Simulation summary

[PBEsol] InAlPAs (Pmm2), +1% uniaxial strain along [001], other dimensions held: lowest optical-branch frequency at the BZ center (negative for an imaginary mode) = 77.48 cm⁻¹
[PBEsol] trigonal Ga2AlPAs2 (P3m1, no. 156): lowest optical-branch frequency at the BZ center (negative for an imaginary mode) = 58.86 cm⁻¹
[MACE-MPA-0 (machine-learned potential)] tetragonal CoPtCu (I4mm, no. 107): lowest optical-branch frequency at the BZ center (negative for an imaginary mode) = 119.0 cm⁻¹
[PBE] LaCuOSe (P4/nmm), +2% biaxial strain in the (001) plane, other dimensions held: lowest optical-branch frequency at the BZ center (negative for an imaginary mode) = 24.41 cm⁻¹, mean electronic dielectric constant ε∞ = 8.166, mean long-wavelength refractive index = 2.858
[PET-MAD-S 1.6 (machine-learned potential)] LaScAlN3 (P3m1): lowest optical-branch frequency at the BZ center (negative for an imaginary mode) = 105.6 cm⁻¹
[LDA] SbGaAs2 (P3m1): lowest optical-branch frequency at the BZ center (negative for an imaginary mode) = 20.24 cm⁻¹
[EAM (force field)] hexagonal TiAl (P-6m2, no. 187): lowest optical-branch frequency at the BZ center (negative for an imaginary mode) = 87.18 cm⁻¹
[PBEsol] LuTaO4 (P-4m2): lowest optical-branch frequency at the BZ center (negative for an imaginary mode) = -151.2 cm⁻¹